| formula | symmetry | case | functional | remark | result |
|---|---|---|---|---|---|
| an isolated pair of neutral H and Ni atoms | - | lowest electronic state found, relative to the separate atoms | scalar-relativistic LDA | not checked against measurements | interaction energy at a separation of 1.2 Å -2.855 eV |
| the reaction Ta(CH3)3Cl2* + Al(CH3)2Cl* → Ta(CH3)3Cl* + Al(CH3)2Cl2* on Al-terminated Al3Ta(110) | - | - | optB88-vdW//rev-vdW-DF2 | the same calculation in rev-vdW-DF2 missed its lab check; an adsorbed state has a lower form, perhaps behind a barrier; only an estimate, as no saddle converged; further bonds break past the saddle | energy barrier measured from the isolated adsorbed reactants 1.04 eV |
| MoP (molybdenum monophosphide) | P-6m2, hexagonal | vacancy-assisted aluminum migration, on P's site, paired with a vacancy of P | RPBE on r²SCAN geometries | not checked against measurements; activation energies built on it missed their lab check | migration barrier within the (001) plane 1.82 eV; upper bound on the migration barrier for three-dimensional diffusion 4.49 eV; highest saddle-point energy for solute jumps, relative to the most stable solute–vacancy pair 1.24 eV |
| fluorinated anatase TiO2(101), with 5.2 terminal F and 5.2 bridging F per nm² | - | etch step *TiF2 + HF(g) → *TiF2-F + H (on 1 F) (HF splitting its H-F bond), 1.16 nm² cell | RPBE//r²SCAN+rVV10 | not checked against measurements | adsorption energy ΔE_ads of the unreacted species (more negative = more strongly bound) 0.01 eV; energy of the same dissociation (from the separated reactants to its lowest product found, which may be bonded otherwise than in the equation) 0.99 eV |
| N(CH3)2 adsorbed on Si-terminated tetragonal MoSi2(112) precovered with 2.4 N(CH3)2 per nm² | - | 1.24 nm² cell | RPBE//rev-vdW-DF2 | the same calculation in rev-vdW-DF2 missed its lab check on clean surfaces | formation energy taking CH4(g), NH3(g) and H2(g) as reference states 1.99 eV; adsorption energy penalty vs. the clean surface (positive = weaker binding) 0.47 eV |
| [NiF3(H2O)3]⁰(aq) | - | octahedral, doublet | B3LYP-D4/C-PCM with no outer waters | - | shortest bonded Ni–F distance 1.807 Å; max. Ni-F bond distance 1.819 Å; d_min(Ni–OH2) 1.959 Å; longest Ni–O(H2O) bond 2.127 Å |
| dehydrated surface of amorphous SiO2 bearing strained, exposed Si centers and 1.4 free OH groups per square nanometer | - | reaction PCl3 → PCl2* + Cl* (opening one of the surface's Si-O bonds), 1.45 nm² cell, gas at 10 Pa | transition-state theory on ωB97M-V//r²SCAN+rVV10 | r2SCAN+rVV10 missed its lab check on sticking probabilities; one patch of a glass that a learned potential made; the slab has a lower form | Arrhenius activation energy for reaction from the adsorbed state (250 °C) 0.64 eV; base-10 logarithm of the unimolecular rate constant from the adsorbed state in s⁻¹ at 250 °C 5.3; base-10 logarithm of the reverse rate coefficient in s⁻¹ at 250 °C -2.8; log10 of the one-way (forward) rate per site in s⁻¹ at 250 °C, with no reverse reaction -1.2 |
| an isolated pair of neutral Hf and Au atoms | - | lowest electronic state found, head-on collision, by centre-of-mass energy | scalar-relativistic CCSD(T) | not checked against measurements; lacks spin-orbit coupling, which matters here | distance of closest approach r_0 at E = 1 eV 1.950 Å; distance of closest approach r_0 at E = 3 eV 1.870 Å; distance of closest approach r_0 at E = 10 eV 1.704 Å; distance of closest approach r_0 at E = 100 eV 1.230 Å |
| Ti adatom on fcc Rh(100), one per surface cell | - | 116 Å² surface cell | DFT-r2SCAN | - | average Rh–Ti bond length between deposited atoms and the substrate 2.56 Å |
| a-InGaZnO (In:Ga:Zn = 1:3:2) | - | In atom (neighbours O at 2.06, 2.07, 2.11 and 2.20 Å; nearest metal Zn at 3.11 Å; 2.26 Å from the defect) at an O vacancy (charge +1; the missing O was bonded to 2 In and 1 Ga; nearest metals In at 1.6 Å, In at 2.3 Å, Ga at 2.8 Å, Zn at 3.3 Å and Ga at 3.4 Å) | LAK on r²SCAN geometries | not checked against measurements; a learned potential made the glass; the isotropic part lacks core polarization; this form is never the stable one in HSE06 | ¹¹⁵In isotropic hyperfine coupling constant 331 MHz; ¹¹⁵In A-tensor principal value (smallest by absolute value) 296 MHz; intermediate-magnitude principal value of the ¹¹⁵In hyperfine tensor 299 MHz; A_max(¹¹⁵In) (hyperfine principal value of largest magnitude) 398 MHz |
| MeNH2 adsorbed on amorphous HfO2 with 6.7 OH per nm² | - | coverage 0.84 per nm², intact | r²SCAN+rVV10 | one small patch, and a learned potential made the glass | closest bonding distance of adsorbate N to surface Hf 2.42 Å; largest adsorption-induced change in C-N bond length 0.009 Å; largest adsorption-induced change in C-H bond length -0.009 Å; largest adsorption-induced change in N-H bond length 0.006 Å |
| gas-phase reaction SiH2(NMe3) → SiH2 + NMe3 | - | - | ωB97M-V//PBE0-D3(BJ) | not checked against measurements | bond-breaking enthalpy at 298 K 138.3 kJ/mol; ΔG (298 K, 1 bar) 92 kJ/mol; ΔG (500 K, 1 bar) 61 kJ/mol; ΔG (700 K, 1 bar) 31 kJ/mol |
| rhombohedral germanium(II) telluride | - | oxygen substituting for tellurium (OTe) | r²SCAN+rVV10 with HSE06 band edges | spin-orbit coupling matters here, and is left out; a lower state may be missing; this method missed its lab check | (-2/0) defect level above the top of the valence band 0.41 eV; (-2/0) defect level below the bottom of the conduction band 0.30 eV |
| a-InGaZnO4 model prepared by cooling at 270 K/ps | - | O atom (bonded to 3 In and 1 Ga; 2.86 Å from the defect) at an O vacancy (charge 0; the missing O was bonded to 1 In and 2 Zn; nearest metals Zn at 1.4 Å, In at 1.7 Å, Zn at 1.8 Å, In at 3.2 Å and Zn at 3.5 Å) | DFT-r2SCAN | such values missed their lab check; a learned potential made the glass; the structure isn't a minimum in HSE06 | ¹⁷O quadrupole coupling constant (C_Q) -1.33 MHz; quadrupolar asymmetry 0.27 |
| gas-phase ion-pair formation e⁻ + SnMe2(CF3) → SnMe2⁺ + CF3⁻ + e⁻ | - | - | ωB97M-V//ωB97X-D3(BJ) | not checked against measurements | 0 K thermochemical threshold energy 7.60 eV |
| isolated V atom on substrate-free 1H-MoS2 single layer with two side-by-side through-thickness S divacancies | - | - | HSE06+rVV10 on r²SCAN+rVV10 geometries | not checked against measurements; a trap on the path costs more to leave; assumes that the spin changes freely; leaving the opening costs more | trans-sheet penetration energy barrier measured from the as-landed position 1.21 eV |
| the reaction cyclo[CCHCHCHCHCH]* + O* → cyclo[CCCHCHCHCH]* + OH* on Mo(321) | - | - | rev-vdW-DF2 | not checked against measurements | reaction energy for separately adsorbed reactants and products 0.19 eV |
| amorphous Si3N4 | - | reaction Si-N + NH3 → Si-NH2 + H-N of one molecule with one Si-N bond, at one 1.74 Å bond picked as typical, with the attacked Si bonded to 4 N, and the leaving N to 3 Si at angles of 109° and 130° to the bond | r²SCAN+rVV10 | not checked against measurements; a learned potential made the glass; other bonds change too | insertion energy of the intact molecule from the gas phase to a site beside the bond in the empty glass 1.31 eV |
| bare monoclinic ZrO2(-111) substrate | - | ordered monolayer of the sulfonic acid C18H38O3S (R-SO3H → RSO3* + H*, R = octadecyl, H* on a surface anion), 2.25 molecules per nm², 1 per cell | r²SCAN+rVV10 on rev-vdW-DF2 geometries | this kind of calculation missed its lab check; such changes were mostly too negative | work function change upon coating (vacuum level shift, no band bending) -1.03 eV |
| isolated neutral Zn–Y diatomic system | - | lowest electronic state found, spin-unrestricted | scalar-relativistic Hartree-Fock | unlike r2SCAN's | net number of unpaired spins at a separation of 0.25 Å 1 |
| 4H-SiC | P63mc | interstitial C next to interstitial O, 4H polytype, charge +2, Cs symmetry | RPBE at r²SCAN's lattice | further local modes may be missing | mean C–C distance (defect C to 2 neighbours) 1.414 Å; O–C bond length at the defect 1.464 Å |
| gaseous [BFCl2]2 | - | - | PBE0-D3(BJ) | - | total dipole moment 0.46 D; energy of the highest-lying occupied molecular orbital -9.46 eV; calculated ΔE_HOMO-LUMO 8.24 eV; zero-point vibrational energy (ZPVE) 49.8 kJ/mol; S⦵(298 K) 437 J/(mol K); harmonic wavenumber of the strongest infrared band 999 cm^-1 |
| gaseous methoxo(methyl)bis(methylcyclopentadienyl)zirconium (Zr(MeCp)2Me(OMe)) | - | C atom (bonded to H, 2 C and Zr; C-C 1.42 Å, C-Zr 2.52 Å; one of 4 alike), isolated molecule | r²SCAN on r²SCAN+rVV10 geometries | - | Bader charge on C in the ground state -0.06 e; final-state Bader charge of C, including the core-hole charge -1.28 e; CLS_max − CLS_min for C 1s over like atoms (initial state) 0.23 eV |
| SiH2Cl2 + Si2Cl6 → SiH2ClSiCl3 + SiCl4 (silylation, gas phase) | - | - | transition-state theory with Eckart tunneling on r²SCAN-D4//ωB97X-D3(BJ) | not checked against measurements | log₁₀[k_∞(100 °C)/(cm³ molec⁻¹ s⁻¹)] -52.0; log₁₀[k_∞(200 °C)/(cm³ molec⁻¹ s⁻¹)] -44.2; log₁₀[k_∞(300 °C)/(cm³ molec⁻¹ s⁻¹)] -39.1; log₁₀[k_∞(400 °C)/(cm³ molec⁻¹ s⁻¹)] -35.5 |